We ran r²SCAN on orthorhombic B₄Y₃ in Immm (no spin) and found that its volumetric mass density is 4.56 g cm⁻³, its cohesive energy is 5.79 eV per atom and its density of states at the Fermi energy is 0.527 per eV per atom.

When δ3-molybdenum mononitride is calculated with r²SCAN, the ΔE_f is -0.5 eV per atom. When MoN (phase not stated) is measured, the formation enthalpy is -70 kJ/mol.

When tetragonal O₄TcTi in P4̄2₁m is calculated with r2SCAN+U, the largest atom-resolved magnetic moment is 1.61 Bohr magnetons, the spontaneous magnetization is 0.00 T and the energy gain of the FM state over the most stable alternative spin configuration is -166 meV per magnetic atom.

When tetragonal CuNi₅Pd₂ in P4/mmm is calculated with PBEsol, the ΔE_f is 0.0 eV per atom.

We ran r²SCAN on the (0001) surface of hexagonal C₆NbPb₃Zr₈ in P6₃/mcm and found that its surface energy per unit area is 1.5 J/m^2.

We ran PBEsol on hexagonal AlMn₃Ti₂ in P6₃/mmc and found that its compression modulus is 200 GPa.

When tetragonal SrCl₂ (strontium chloride) in P4₂/mnm is calculated with diffusion Monte Carlo on cohesion (with LDA's fixed nodes), the DMC cohesive energy is 4.28 eV per atom. In experiments on SrCl2 (Fm-3m), the cohesive energy is 302.7 kcal/mol (298 K).

When orthorhombic O₃ReSr in Pnma is calculated with r²SCAN, the volumetric mass density is 8.58 g cm⁻³, the energy above the lowest-energy combination of other phases is 62 meV per atom and the cohesive energy is 5.88 eV per atom.

We ran r²SCAN on orthorhombic BIn₆ in Imm2 and found that its net spin moment is 0.0 μB/atom.

We ran r²SCAN on the (101) surface of orthorhombic CrRuY in Imma and found that its electron work function is 2.9 eV.

When tetragonal TeI₂ (tellurium diiodide) in I4₁/amd is calculated with r2SCAN+rVV10, the volume per atom is 44 Å3/atom.

When triclinic O₃₃Ru₁₀Sr₁₁ in P1̄ is calculated with r²SCAN, the net magnetisation per magnetic atom with non-collinear spins allowed is 0.00 Bohr magnetons.

When monoclinic Cu₂NiO₈V₂ in C2/m is calculated with r2SCAN+U, the volumetric mass density is 4.81 g cm⁻³ and the energy above the lowest-energy combination of other phases is 27 meV per atom.

We ran r²SCAN on orthorhombic HfIrO₆Pt in Pmn2₁ and found that its volumetric mass density is 10.82 g cm⁻³, its energy above the lowest-energy combination of other phases is 29 meV per atom, its cohesive energy is 5.79 eV per atom and its density of states at the Fermi energy is 0.18 per eV per atom.

We ran r²SCAN on trigonal CoLi₂N in P3̄m1 and found that its absolute spin polarisation at the Fermi level is 0.00 %.

We ran r²SCAN on tetragonal Ag₃GaO₅Si in P4̄ and found that its ΔE_f is -1.5 eV per atom.